DFT results

* AuCuSn2 [Imm2], +1% biaxial strain in the (010) plane: DFT-PBEsol density of states within about 0.4 eV of the Fermi level 0.354 states/eV per atom, energy relative to the unstrained cell 1.975 meV/atom, mean in-plane stress, positive in tension 1.518 GPa
* PbSn2 [P2]: DFT-PBE (remark: doubtful) density of states within about 0.4 eV of the Fermi level 0.474 states/eV per atom
* AlCo4O8Si [F-43m]: DFT-r2SCAN density of states within about 0.4 eV of the Fermi level 0.407 states/eV per atom, spin polarisation near the Fermi level -99.97 %, largest spin moment on one atom 2.697 μB
* Nb3WSi8 [Immm], on the lattice of Mo3WSi8: DFT-PBEsol density of states within about 0.4 eV of the Fermi level 0.276 states/eV per atom